According to r2SCAN, orthorhombic Ag1 Ca1 Mg1 [No. 63] has a closest Mg–Ag contact distance of 2.87 Å and a closest Ca–Ag contact distance of 3.16 Å.
According to r2SCAN, hexagonal Cr1 Ga1 Mg14 [No. 187] has a closest Mg–Ga contact distance of 3.07 Å, a shortest Mg–Mg distance of 3.07 Å and a closest Mg–Cr contact distance of 3.09 Å.
According to r2SCAN, tetragonal B1 Ru2 Sn2 Sr1 [No. 123] has a closest Ru–B contact distance of 2.14 Å, a closest Ru–Sn contact distance of 2.70 Å and a closest Sr–B contact distance of 3.14 Å.
At the r2SCAN level, tetragonal As4 La2 Rh3 Sc1 [No. 115] shows a closest Rh–As contact distance of 2.45 Å, a closest Sc–As contact distance of 2.67 Å and a closest La–As contact distance of 3.23 Å.